DFT results

With DFT (PBEsol), we obtain for Sc4GeS2 (No. 139) a ρ(300 K) for 8 nm × 8 nm wire of 51.1 uOhm cm.
With DFT (PBEsol), we obtain for LaYAl4 (No. 216) a ρ(300 K) for 8 nm × 8 nm wire of 86.1 uOhm cm.
With DFT (PBEsol), we obtain for Zr2Ge3Si (No. 51) a ρ(300 K) for 8 nm × 8 nm wire of 36.4 uOhm cm.
With DFT (PBEsol), we obtain for ScNi2Ge (Fm-3m) a ρ(300 K) for 8 nm × 8 nm wire of 88.8 uOhm cm.
With DFT (PBEsol), we obtain for HfTa3C4 (No. 221) a ρ(300 K) for 8 nm × 8 nm wire of 20.9 uOhm cm.
Calculations on Zr3CuC (Cmcm) with DFT (PBEsol) yield a ρ(300 K) for 8 nm × 8 nm wire of 55.4 uOhm cm.
Calculations on Li4Sn (No. 166) with DFT (PBEsol) yield a ρ(300 K) for 8 nm × 8 nm wire of 47.7 uOhm cm.
With DFT (PBEsol), we obtain for Y6IrS5 (No. 12) a ρ(300 K) for 8 nm × 8 nm wire of 91.1 uOhm cm.
With DFT (PBEsol), we obtain for LaTh (P4/mmm) a ρ(300 K) for 8 nm × 8 nm wire of 44.6 uOhm cm.
Calculations on Ti3ZnO (No. 63) with DFT (PBEsol) yield a ρ(300 K) for 8 nm × 8 nm wire of 29.8 uOhm cm.
Calculations on Tb2Ni3Si5 (No. 72) with DFT (PBEsol) yield a ρ(300 K) for 8 nm × 8 nm wire of 38.4 uOhm cm.
With DFT (PBEsol), we obtain for Ni7Zn2Ga3 (No. 69) a ρ(300 K) for 8 nm × 8 nm wire of 13.5 uOhm cm.
With DFT (PBEsol), we obtain for Zr4CN3 (R-3m) a ρ(300 K) for 8 nm × 8 nm wire of 23.6 uOhm cm.
With DFT (PBEsol), we obtain for ErNi4P2 (No. 136) a ρ(300 K) for 8 nm × 8 nm wire of 38.3 uOhm cm.
Calculations on Ti2InN (No. 194) with DFT (PBEsol) yield a ρ(300 K) for 8 nm × 8 nm wire of 50.9 uOhm cm.
With DFT (PBEsol), we obtain for Hf4CN3 (No. 166) a ρ(300 K) for 8 nm × 8 nm wire of 22.0 uOhm cm.
With DFT (PBEsol), we obtain for B1 zirconium(IV) carbide a ρ(300 K) for 8 nm × 8 nm wire of 42.7 uOhm cm.
Calculations on BaMg3Hg2 (No. 12) with DFT (PBEsol) yield a ρ(300 K) for 8 nm × 8 nm wire of 38.7 uOhm cm.
With DFT (PBEsol), we obtain for Y2Rh3Sn5 (Cmc21) a ρ(300 K) for 8 nm × 8 nm wire of 24.5 uOhm cm.
With DFT (PBEsol), we obtain for Ti2Rh6H (No. 225) a ρ(300 K) for 8 nm × 8 nm wire of 18.1 uOhm cm.
Calculations on Pt2In3 (No. 164) with DFT (PBEsol) yield a ρ(300 K) for 8 nm × 8 nm wire of 24.0 uOhm cm.
With DFT (PBEsol), we obtain for LuCuAs2 (No. 129) a ρ(300 K) for 8 nm × 8 nm wire of 30.4 uOhm cm.